First-principles data

A C atom (in C2H6Al; bonded to 3 H and Al; one of 2 alike) of the adsorbed product of the step AlMe3 → AlMe2* + Me* on bare Ag(111) (coverage 0.87 per nm²) was studied in RPBE ΔSCF on r2SCAN+rVV10 geometries (remark: not checked against measurements; the product may have lower forms), where its vacuum-referenced C 1s BE shift (adsorbate-free substrate's work function added) from the vapor-phase AlMe3 value for C with bonds to 3 H and Al equals -1.89 eV.

Within LAK on r2SCAN geometries, AlP (F-43m) with O on 1.56% of the P sites (3.8×10²⁰ cm⁻³) (periodic array of neutral dopants, at the undoped r2SCAN lattice, site symmetry 3m, no spin-orbit coupling) (remark: not checked against measurements; one dopant per cell can't show mixed charge states) is found to have a ratio of free-carrier concentration in the host bands to dopant concentration of 0.00.

A Ca substitutional on Al complexed with a Ca substitutional on Al in alpha-Al<sub>2</sub>O<sub>3</sub> [R-3c, #167] (charge -1, spin 1/2, about C1 symmetry, nucleus: Ca with 6 O at 2.05 to 2.40 Å, part of the defect, 2.22 Å from the atom with the most spin) was studied in r2SCAN on HSE06 geometries (remark: the isotropic part lacks core polarization), where its isotropic ⁴³Ca hyperfine coupling a equals 3.98 MHz and its anisotropic ⁴³Ca hyperfine constant b (A∥ = a + 2b) equals -0.49 MHz.

the aqueous cleavage of the Si-N bond of Si(OPO(OH)2)(OH)2-NHSiH3 (a cluster model of nitride in phosphoric acid) by HF with H3PO4 (3 additional explicit water molecules, 1 M preassociated etchant, associative pathway) was studied in ωB97M-V/SMD//B3LYP-D4 (remark: this method missed its lab check), where its G<sub>rel</sub> of the reactant complex (RC) at 25 °C, with the infinitely separated reactants set to zero equals 3.8 kJ/mol, its ΔG of TS1 for Si-O bond formation at 25 °C with respect to the separate reactants equals 19.3 kJ/mol, its ΔG of the first intermediate (adduct) vs. separated reactants at 25 °C equals -12.6 kJ/mol, its Gibbs free energy ΔG at 25 °C of the second transition state, in which the Si–F bond forms and hydrogen is transferred, referenced to infinitely separated reactants equals 17.3 kJ/mol, its G<sub>rel</sub> of intermediate 2 (adduct, 25 °C, reference: reactants at infinite separation) equals -44.1 kJ/mol and its free energy of the third transition state (Si-O bond breaking) with respect to the isolated reactants at 25 °C equals 8.4 kJ/mol.

Within HSE06, a Nb substitutional on Ga in GaN (most stable geometry for each charge state) (remark: not checked against measurements) is found to have a relaxation volume of the defect with charge 0 of 6.8 Å^3, a strain derivative of the formation energy in charge state 0 under tensile biaxial strain in the (001) plane of -183 meV/% and a dE_f/dε (uniaxial stress ∥ [100], tensile ε > 0, q = 0) of -62 meV/%.

Within transition-state theory on HSE06-D3(BJ)//r2SCAN+rVV10, the reaction O-WF5* + HCOOH → O-WF4(O2CH)* + HF (co-reactant's ligand exchange; following O-H* + WF6 → O-WF5* + HF; the grafted W is bonded to one O of the surface) on α-cristobalite SiO2(101) with 4.9 single silanols per nm² (1.63 nm² cell) (remark: r2SCAN+rVV10 missed its lab check on barriers; a higher saddle may lie on the way; the products lie above the transition state) is found to have a log10 of the pseudo-first-order rate constant (s⁻¹) for reaction of a free site with the gas at 1 Torr and 100 °C of -3.8, a log10 of the pseudo-first-order rate constant (s⁻¹) for reaction of a free site with the gas at 1 Torr and 200 °C of -2.9, a log10 of the pseudo-first-order rate constant (s⁻¹) for reaction of a free site with the gas at 1 Torr and 300 °C of -2.3, a log10 of the pseudo-first-order rate constant (s⁻¹) for reaction of a free site with the gas at 1 Torr and 400 °C of -1.9, a log10(k/s⁻¹) from the adsorbed state at 100 °C of -2.8 and a log10(k/s⁻¹) from the adsorbed state at 200 °C of 0.3.

NH<sub>3</sub>* dissociation to NH<sub>2</sub>* and H* on the Rh(211) surface with 1.7 preadsorbed EtCp ligands per nm² (in-plane cell area 1.78 nm²) was studied in optB88-vdW//rev-vdW-DF2 (remark: the same calculation in rev-vdW-DF2 missed its lab check on clean surfaces' barriers; the clean surface's cell may differ in width), where its difference in gas-referenced transition-state energy between the covered and clean surfaces (covered − clean) equals 0.32 eV.

A Li substitutional on Ga complexed with a S substitutional on O in beta-Ga<sub>2</sub>O<sub>3</sub> (charge +1, spin 1/2, on the Ga site with 4 O at a mean 1.84 Å and the O site with 3 Ga at a mean 1.91 Å, about C1 symmetry, nucleus: S with 1 O at 1.59 Å, 1 Ga at 2.38 Å and 1 Li at 2.47 Å, part of the defect and with the most spin) was studied in HSE06 (remark: this charge is never the stable one; the isotropic part lacks core polarization), where its smallest-magnitude principal value of the ³³S hyperfine tensor equals -36.8 MHz, its principal component of A(³³S) with the second-largest magnitude equals -42.0 MHz and its ³³S HFC tensor principal component (largest in magnitude) equals 181 MHz.

Within HSE06, a Ti substitutional on Hf complexed with the N interstitial in monoclinic HfO<sub>2</sub> [P2<sub>1</sub>/c, #14] (N↑ − N↓ equivalent to 1 μB at q = +2 and 0 μB at q = +1) (remark: a lower electronic state was found; other motions may carry the capture; such barriers missed their lab check, and real ones can be far lower) is found to have a Marcus activation energy for electron capture by the defect in charge state +2 of 0.38 eV.

Within rev-vdW-DF2, adsorbed SiH<sub>2</sub>CH<sub>3</sub> on the Si-terminated (111) surface of C54-phase TiSi<sub>2</sub> at a preadsorbed Si coverage of 8.8 atoms nm⁻² (in-plane cell area 1.36 nm²) (remark: this method missed its lab check on clean surfaces) is found to have a ΔE<sub>f</sub> (vs. CH<sub>4</sub>(g), SiH<sub>4</sub>(g), H<sub>2</sub>(g)) of -0.45 eV and a change in E<sub>ads</sub> with respect to the pristine surface (positive = less strongly bound) of -0.16 eV.

The reaction N-H* + SnMe4 → N-SnMe3* + CH4 (first ligand exchange) on β-Si<sub>3</sub>N<sub>4</sub>(0001) surface with 6.0 NH<sub>2</sub>/nm² and 6.0 NH/nm² (in-plane supercell area of 1.50 nm²) was studied in r2SCAN+rVV10 (remark: charges from the smooth valence density), where its AIM charge of the reacting N atom in the transition structure equals -1.71 e, its AIM charge of the reacting H atom in the transition structure equals 0.44 e, its AIM charge of the reacting Sn atom in the transition structure equals 1.71 e and its AIM charge of the reacting C atom in the transition structure equals -0.41 e.

amorphous Ti48Al12N40 (melt-quenched, atoms at rest) was studied in r2SCAN + Kubo-Greenwood on PBEsol geometries (remark: this method missed its lab check on glasses; a learned potential made the glass), where its residual (temperature-independent) part of the resistivity equals 243 micro-ohm cm.

Within r2SCAN on r2SCAN+rVV10 geometries, an N atom (bonded to 2 H and C, and to Ti of the surface) of intact adsorbed aniline on hydroxylated (001) face of anatase-phase TiO<sub>2</sub> bearing 4.7 terminal OH groups per square nanometer (areal coverage of 0.78 per square nanometer) (remark: the real surface's full reconstruction is left out) is found to have an initial-state Bader charge of N (no core hole) of -1.25 e, a QTAIM charge of N in the presence of the core hole, including the hole's charge of -1.34 e and an adsorbate Bader electron gain in the core-hole state (overstates charge transfer) of 0.18.

a 5-atom Mn cluster on bare β-Mo2N(001) (unreacted with the surface) was studied in RPBE (remark: the same calculation in r2SCAN+rVV10 missed its lab check; rests on an intact structure that is metastable against reacting with the surface), where its flat-lying to heaped or upright conversion energy equals 0.45 eV.

Within PBEsol ΔSCF on r2SCAN+rVV10 geometries, a Br atom (bonded to 2 La of the surface; accepting an H bond from O) of reacted HBr (split into Br (on La) and H (on O)) on clean hexagonal La<sub>2</sub>O<sub>3</sub>(0001) (areal coverage of 0.83 per square nanometer) (remark: not checked against measurements; other products may be lower; a little less sure, as it converged slowly) is found to have a Br 3d5/2 binding energy shift relative to Br bonded to H in gas-phase HBr of -4.42 eV.

Within rev-vdW-DF2//r2SCAN+rVV10, the ligand transfer F* + AlCl(CH3)2 → Cl* + AlF(CH3)2, which hands Cl to a top Zr atom (originally bonded to 6 F) on amorphous-state ZrF<sub>4</sub> (surface area of 1.39 nm² per cell) (remark: not checked against measurements; one site of one small amorphous model) is found to have an adsorption energy before reaction (negative if bound) of -1.29 eV, a reaction energy ΔE = E(separated products) − E(separated reactants) of 0.03 eV, an E(adsorbed products) − E(separated reactants) of -1.22 eV and a desorption energy of the gaseous reaction product of 1.26 eV.

Within RPBE + defect scattering theory, the reconfigured defect derived from C substituting for Pt in Pt<sub>2</sub>Si [I4/mmm, #139] (remark: not checked against measurements; a host atom left its site as it relaxed) is found to have a Δρ<sub>0</sub>,avg/c in the dilute limit of 21.0 μΩ cm per at.%.

an additional N atom in a-Mo<sub>2</sub>C (averaged over cells) was studied in r2SCAN (remark: not checked against measurements; a most stable site has a host atom moved to another place, and a lower one may have been missed; a cell of the glass isn't fully settled; a learned potential made the glass), where its ΔE<sub>ZPE</sub> for the solution energy at the most stable site from N<sub>2</sub>(g) equals 0.02 eV.

Within PBEsol, H at the Σ7 (111) twist grain boundary in fcc Cu (one solute atom per 1.16 nm²) (remark: only its sign in r2SCAN was checked against measurements) is found to have a Rice-Wang change in work of separation per solute atom, solute at its most stable site on either fracture surface (negative if embrittling) of -0.52 eV.

Within HSE06 on r2SCAN geometries, an In atom (bonded to 5 O; 3.45 Å from the defect) at an O vacancy holding one H (charge +1; as H on metal; the missing O was bonded to 1 In and 2 Zn; nearest metals Zn at 1.8 Å, Zn at 1.9 Å, In at 2.4 Å, In at 3.4 Å and Zn at 3.5 Å) in non-crystalline In-Zn oxide of metal composition In:Zn = 1:1 (remark: such values missed their lab check, which had only other elements; a learned potential made the glass) is found to have a ¹¹⁵In nuclear quadrupole coupling constant (C_Q) of -145 MHz.

An O atom (neighbours In at 2.07 Å (which has 5 O), In at 2.15 Å (6 O), In at 2.33 Å (7 O), In at 2.38 Å (7 O); 3.71 Å from the defect) at an O vacancy holding one H (charge 0; as H on metal; the missing O was bonded to 2 In and 2 Ga; nearest metals In at 1.8 Å, Ga at 2.1 Å, In at 2.5 Å, Ga at 2.9 Å and In at 3.0 Å) in non-crystalline In-Ga oxide of metal composition In:Ga = 2:1 was studied in HSE06 on r2SCAN geometries (remark: a learned potential made the glass; it may ionize in a larger cell; this form is never the stable one in HSE06), where its local s spin magnetization inside the PAW sphere equals 0.003 electrons and its on-site p spin magnetisation within the PAW radius equals 0.045 electrons.

Within r2SCAN, a Ga atom (with a share of the trapped electrons; neighbours O at 1.85, 1.90 and 1.92 Å; nearest metal Ga at 2.45 Å; 1.62 Å from the defect) at an O vacancy with one H 2.1 Å away (charge -1; as H on metal; the missing O was bonded to 3 Ga; the metals nearest to the vacant site are Ga at 1.5 Å, Ga at 1.6 Å, Ga at 2.1 Å, Ga at 3.2 Å and Zn at 3.3 Å) in non-crystalline Ga-Zn oxide of metal composition Ga:Zn = 5:1 (remark: not checked against measurements; a learned potential made the glass; metals trap two of the electrons; without the cell's charged background, about 0.2 eV higher per unit of positive charge; with the core hole its sign may differ) is found to have an initial-state Ga 1s core-level binding energy shift relative to the Ga average in the defect-free film of -0.06 eV and an initial-state ΔBE(Ga 1s) vs. the same atom without the defect of -0.19 eV.

Within HSE06, N on P's site in GaAl3P4 [P-43m] (an ordered alloy) is found to have an only stable charge state q of 0.00 e.

Within optB88-vdW//rev-vdW-DF2, CH<sub>3</sub>CCHC(CH<sub>2</sub>)O* → CH<sub>2</sub>CCHC(CH<sub>2</sub>)O* + H* on η2-CuAl(001) (Al/Cu-terminated, axis convention b < c < a) (remark: not checked against measurements) is found to have a reaction energy with each species adsorbed separately of 0.35 eV.